| Compound | Symmetry | Case | measured | Theory | Remark | Result |
|---|---|---|---|---|---|---|
| In3AlP4 | Pmm2 | neutral Al vacancy, 32-atom cell, from the pure elements | - | PET-OMat-S+D3(BJ) (machine-learned potential) | - | E_form 4.8 eV |
| zinc-blende GaP (110) | F-43m | slab thickness = 7.8 Å | - | DFT (PBE) | - | average nearest-neighbor distance 2.357 Å; vertical distance between the film's topmost and bottommost nuclei 6.282 Å; shortest interatomic distance 2.344 Å |
| Au2Ag | Immm | - | - | PET-OMat-S (machine-learned potential) | - | volume per atom 18 A^3/atom |
| V | Im-3m | (110) surface, 6.4 Å film | V (bcc, Im-3m): mean surface energy = 2.5 J/m² | WC | doubtful: it includes the strain energy of another functional's geometry | specific surface energy 2.7 J m⁻² |
| HfZrVN3 | P3m1 | - | - | BLYP | doubtful: it includes the strain energy of another functional's geometry | formation energy -1.6 eV/atom |
| ordered Mg0.4Zn0.6Te (010) | R3m | slab thickness = 4.4 Å | - | DFT (PBEsol) | - | specific surface energy 0.3 J m⁻² |
| PbGe | F-43m | (110) surface, 6.8 Å film | - | DFT (PBE) | - | specific surface energy 0.5 J m⁻² |
| CoPtSi2 | Pmn2_1 | silver substituting for platinum (AgPt), 1 of 8 replaced | - | DFT (r2SCAN) | doubtful: it includes the strain energy of another functional's geometry | substitution energy 2.8 eV |